{"formula": "hydroxylated α-Al2O3 (0001) facet with bridge-bonded OH at a surface concentration of 15.3/nm²", "case": "surface Al atom (bonded to 5 O, and to S of the adsorbate; 0.8 Å below the adsorbate-free surface's top heavy atom) beside the adsorbed product of the step OH* + EtSH → SEt* + H2O, θ = 0.73 nm⁻²", "xc": "r2SCAN+rVV10", "remark": "the product may have lower forms", "shortest Al–O bond [angstrom]": 1.81, "longest Al–O bond [angstrom]": 1.96, "r(Al_surf–S_ads) [angstrom]": 2.54}